Calculated properties

crystal  space group  case  functional  result  experiment
ScCa2BiO6  R3  -  G0W0+BSE  binding energy of the lowest direct exciton 0.918 eV; energy of the lowest bright exciton 3.875 eV; refractive index at 589 nm with excitons 2.089  -
InSbO3  R3m  at 4.5 GPa  AM05  volume 15.0 Å³/atom  -
Pb2HfTiO6  Imm2  -  hybrid DFT (HSE06)  volume 14.1 Å³/atom  -
Cu2In2Te3S  C2  -  DFT (PBEsol)  mean distance from the In site to its 4 nearest neighbours 2.738 Å  -
In2Ga2AsP3  P3m1  -  DFT (r2SCAN)  volume 23.6 Å³/atom  -
chalcopyrite copper gallium selenide  -  at 0.5 GPa  PET-OMAD-S (machine-learned potential)  elastic constant C44 38.28 GPa; Poisson's ratio (Hill average) 0.326; longitudinal speed of sound in a polycrystal 4.321 km/s; transverse speed of sound in a polycrystal 2.194 km/s; elastic Debye temperature 264.0 K  CuGaSe2 (chalcopyrite, I-42d) at ambient pressure: Debye temperature 280 K
Na2YBiTe3Se  Pm  +1% biaxial strain in the (010) plane  DFT (r2SCAN)  volume 31.4 Å³/atom  -
PdCu3  P6_3/mmc  -  DFT (PBEsol)  phonon-limited resistivity at 300 K 3.1 μΩ cm  -